First-principles data

1. Ag8Al (I4/mmm), +3% biaxial strain in the (110) plane, other dimensions held: r²SCAN+SOC DOS within ~0.2 eV of EF 0.274 states/eV per atom, E_strained − E_unstrained 19.59 meV per atom, half-trace of the in-plane stress tensor (compression negative) 5.608 GPa
2. TiSi2-type titanium digermanide, -1% isotropic strain within the (100) plane: PBEsol DOS within ~0.2 eV of EF 0.345 states/eV per atom, E_strained − E_unstrained 3.000 meV per atom, half-trace of the in-plane stress tensor (compression negative) -3.267 GPa